| formula | symmetry | case | method | remark | result |
|---|---|---|---|---|---|
| magnesium oxide | - | migration of the S interstitial, path: the lowest for long-range travel, charge 0 | PBEsol | a rival form or path lies close; not checked against measurements | pressure derivative of the migration barrier, dE_m/dP 0.0 Å³; lowest slope of migration energy vs. tensile biaxial strain in the (001) plane among hop orientations -153 meV/%; highest slope of migration energy vs. tensile biaxial strain in the (001) plane among hop orientations 76 meV/%; min. dE_m/dε over orientations (uniaxial stress ∥ [110], tensile ε > 0) -153 meV/%; max. dE_m/dε over orientations (uniaxial stress ∥ [110], tensile ε > 0) 36 meV/% |
| theta-aluminum oxide | - | migration of the Pt interstitial, path: the lowest for long-range travel along one line, charge +2 | HSE06 | a rival form or path lies close; not checked against measurements | pressure derivative of the migration barrier, dE_m/dP -2.6 Å³; strain derivative of the migration barrier for biaxial strain in the (001) plane (tensile positive) 114 meV/%; strain coefficient of the migration energy under uniaxial tension along [100] -125 meV/% |
| CaF2 | Fm-3m | B migration by the interstitial mechanism, path: the lowest for long-range travel, charge -1 | r2SCAN | a rival form or path lies close; not checked against measurements | pressure derivative of the migration barrier, dE_m/dP -0.4 Å³ |
| gallium arsenide | - | migration of the Mo interstitial, path: the lowest for long-range travel, charge 0 | PBEsol | a change of spin could lower the barrier; the same calculation in r2SCAN missed its lab check | pressure derivative of the migration barrier, dE_m/dP 18.8 Å³; lowest slope of migration energy vs. tensile biaxial strain in the (001) plane among hop orientations -108 meV/%; highest slope of migration energy vs. tensile biaxial strain in the (001) plane among hop orientations -53 meV/%; min. dE_m/dε over orientations (uniaxial stress ∥ [110], tensile ε > 0) -66 meV/%; max. dE_m/dε over orientations (uniaxial stress ∥ [110], tensile ε > 0) -13 meV/% |
| zinc-blende InP | F-43m | Sb migration by the interstitial mechanism, path: the lowest for long-range travel, charge +3 | PBEsol | a rival form or path lies close; the same calculation in r2SCAN missed its lab check | pressure derivative of the migration barrier, dE_m/dP -3.6 Å³; lowest slope of migration energy vs. tensile biaxial strain in the (001) plane among hop orientations -1 meV/%; highest slope of migration energy vs. tensile biaxial strain in the (001) plane among hop orientations 42 meV/%; min. dE_m/dε over orientations (uniaxial stress ∥ [110], tensile ε > 0) -37 meV/%; max. dE_m/dε over orientations (uniaxial stress ∥ [110], tensile ε > 0) 44 meV/% |
| sphalerite (zinc sulphide) | - | migration of the As interstitial, path: the lowest for long-range travel, charge -1 | PBEsol | a rival form or path lies close; not checked against measurements | pressure derivative of the migration barrier, dE_m/dP -3.2 Å³; lowest slope of migration energy vs. tensile biaxial strain in the (001) plane among hop orientations -41 meV/%; highest slope of migration energy vs. tensile biaxial strain in the (001) plane among hop orientations 119 meV/%; min. dE_m/dε over orientations (uniaxial stress ∥ [110], tensile ε > 0) -21 meV/%; max. dE_m/dε over orientations (uniaxial stress ∥ [110], tensile ε > 0) 84 meV/% |
| zinc oxide | - | migration of the Fe interstitial, path: the lowest for long-range travel within one plane, charge +2 | PBEsol | a rival form or path lies close; not checked against measurements | pressure derivative of the migration barrier, dE_m/dP 3.3 Å³ |
| cubic yttria | - | migration of the Cl interstitial, path: the lowest for long-range travel, charge +1 | HSE06 | a rival form or path lies close; not checked against measurements | pressure derivative of the migration barrier, dE_m/dP -1.7 Å³; lowest slope of migration energy vs. tensile biaxial strain in the (001) plane among hop orientations -15 meV/%; highest slope of migration energy vs. tensile biaxial strain in the (001) plane among hop orientations 54 meV/%; min. dE_m/dε over orientations (uniaxial stress ∥ [110], tensile ε > 0) -31 meV/%; max. dE_m/dε over orientations (uniaxial stress ∥ [110], tensile ε > 0) 65 meV/% |
| HfSiO4 | I41/amd | Zr migration by the interstitial mechanism, path: the lowest for long-range travel along one line, charge +4 | PBEsol | a rival form or path lies close; not checked against measurements | pressure derivative of the migration barrier, dE_m/dP 1.4 Å³; strain derivative of the migration barrier for biaxial strain in the (001) plane (tensile positive) -282 meV/%; strain coefficient of the migration energy under uniaxial tension along [100] -133 meV/% |
| alpha-titanium | No. 194 | migration of the Mn_Ti–V_Ti pair, path: the lowest for long-range travel within one plane | PBEsol | a rival form or path lies close; this method missed its lab check | pressure derivative of the migration barrier, dE_m/dP -1.5 Å³; strain derivative of the migration barrier for biaxial strain in the (001) plane (tensile positive) -12 meV/%; min. dE_m/dε over orientations (uniaxial stress ∥ [100], tensile ε > 0) -24 meV/%; max. dE_m/dε over orientations (uniaxial stress ∥ [100], tensile ε > 0) 34 meV/% |
| cubic scandia | No. 206 | migration of the La_Sc–V_Sc pair, path: the lowest for long-range travel, charge -3 | HSE06 | a rival form or path lies close; not checked against measurements | pressure derivative of the migration barrier, dE_m/dP -3.7 Å³; lowest slope of migration energy vs. tensile biaxial strain in the (001) plane among hop orientations 8 meV/%; highest slope of migration energy vs. tensile biaxial strain in the (001) plane among hop orientations 105 meV/%; min. dE_m/dε over orientations (uniaxial stress ∥ [110], tensile ε > 0) -52 meV/%; max. dE_m/dε over orientations (uniaxial stress ∥ [110], tensile ε > 0) 71 meV/% |
| CuAu-I ordered GaInAs₂ | - | migration of the Pt interstitial, an ordered alloy, path: the lowest for long-range travel, charge 0 | DD-r2SCAN | a rival form or path lies close; not checked against measurements | pressure derivative of the migration barrier, dE_m/dP -0.9 Å³; strain derivative of the migration barrier for biaxial strain in the (001) plane (tensile positive) 15 meV/%; min. dE_m/dε over orientations (uniaxial stress ∥ [100], tetragonal cell, tensile ε > 0) -30 meV/%; max. dE_m/dε over orientations (uniaxial stress ∥ [100], tetragonal cell, tensile ε > 0) 45 meV/% |
| Ni | Fm-3m | Ta migration by the vacancy mechanism, path: the lowest for long-range travel, on Ni's site, paired with a vacancy of Ni | RPBE | this method missed its lab check | pressure derivative of the migration barrier, dE_m/dP 2.1 Å³; lowest slope of migration energy vs. tensile biaxial strain in the (111) plane among hop orientations -46 meV/%; highest slope of migration energy vs. tensile biaxial strain in the (111) plane among hop orientations -22 meV/%; min. dE_m/dε over orientations (uniaxial stress ∥ [100], tensile ε > 0) -84 meV/%; max. dE_m/dε over orientations (uniaxial stress ∥ [100], tensile ε > 0) 46 meV/% |
| zircon-type ZrSiO₄ | - | migration of the B interstitial, path: the lowest for long-range travel, charge -1 | DD-r2SCAN | a rival form or path lies close; not checked against measurements | pressure derivative of the migration barrier, dE_m/dP -3.9 Å³; strain derivative of the migration barrier for biaxial strain in the (001) plane (tensile positive) 77 meV/%; min. dE_m/dε over orientations (uniaxial stress ∥ [100], tensile ε > 0) 14 meV/%; max. dE_m/dε over orientations (uniaxial stress ∥ [100], tensile ε > 0) 58 meV/% |
| zinc-blende silicon carbide | - | migration of the As_Si–V_Si pair, path: the lowest for long-range travel, charge 0 | PBEsol | a rival form or path lies close; not checked against measurements | pressure derivative of the migration barrier, dE_m/dP 8.7 Å³; lowest slope of migration energy vs. tensile biaxial strain in the (001) plane among hop orientations -264 meV/%; highest slope of migration energy vs. tensile biaxial strain in the (001) plane among hop orientations 46 meV/%; min. dE_m/dε over orientations (uniaxial stress ∥ [110], tensile ε > 0) -148 meV/%; max. dE_m/dε over orientations (uniaxial stress ∥ [110], tensile ε > 0) 113 meV/% |
| silver | - | migration of the Pt_Ag–V_Ag pair, path: the lowest for long-range travel | r2SCAN | a rival form or path lies close; the same calculation in PBEsol missed its lab check | pressure derivative of the migration barrier, dE_m/dP 3.5 Å³; lowest slope of migration energy vs. tensile biaxial strain in the (111) plane among hop orientations -31 meV/%; highest slope of migration energy vs. tensile biaxial strain in the (111) plane among hop orientations -17 meV/%; min. dE_m/dε over orientations (uniaxial stress ∥ [100], tensile ε > 0) -65 meV/%; max. dE_m/dε over orientations (uniaxial stress ∥ [100], tensile ε > 0) 27 meV/% |